First-principles data

With harmonic transition-state theory on rev-vdW-DF2, we obtain for the reaction Ni(tmeda)Cl2* + Al* → Ni(tmeda)Cl* + AlCl* on Al-terminated NiAl(100) (tmeda: tetramethylethylenediamine) (remark: this method missed its lab check on barriers; the barrier may be too low, as DFT didn't follow the whole path; the barrier may be far too high, as the path may not begin at the reactant's lowest pose) a log10 of the forward rate constant in s⁻¹ (200 °C, per site at unit coverages) of 2.3, a log10 of the forward rate constant in s⁻¹ (300 °C, per site at unit coverages) of 4.4, a log10 of the forward rate constant in s⁻¹ (400 °C, per site at unit coverages) of 5.9 and a log10 of the backward rate constant in s⁻¹ (300 °C, per site at unit coverages) of 3.9.
With harmonic transition-state theory on optB88-vdW//rev-vdW-DF2, we obtain for the surface reaction cyclo[CCHCHCHCH](ads) → cyclo[CCCHCHCH](ads) + H(ads) on Ir(100) (remark: the same calculation in rev-vdW-DF2 missed its lab check on barriers) a log10 of the forward rate constant in s⁻¹ (200 °C) of 7.8, a log10 of the forward rate constant in s⁻¹ (300 °C) of 8.8, a log10 of the forward rate constant in s⁻¹ (400 °C) of 9.4 and a log10 of the backward rate constant in s⁻¹ (300 °C, per site at unit coverages) of 7.4.
Calculations on decomposition of adsorbed HCOOH to adsorbed HCO and adsorbed OH on Mo(321) with 6.3 preadsorbed Br atoms per nm² (1.11 nm² cell) with harmonic transition-state theory on RPBE//rev-vdW-DF2 (remark: the reactant is unbound in this method, so this means little) yield a log10 of the forward rate constant in s⁻¹ (200 °C) of 9.1, a log10 of the forward rate constant in s⁻¹ (300 °C) of 9.7 and a log10 of the forward rate constant in s⁻¹ (400 °C) of 10.2.
Calculations on loss of the cyclic CH2CHCHCHCHCH ligand from adsorbed Ru(cyclo-CH2CHCHCHCHCH) to the Ru(10-15) surface, leaving Ru* with harmonic transition-state theory on RPBE//rev-vdW-DF2 (remark: an adsorbate's ring lies on the surface, and has nearly left its metal; DFT didn't follow the whole path) yield a log10 of the forward rate constant in s⁻¹ (200 °C) of -2.4, a log10 of the forward rate constant in s⁻¹ (300 °C) of 0.2 and a log10 of the forward rate constant in s⁻¹ (400 °C) of 2.1.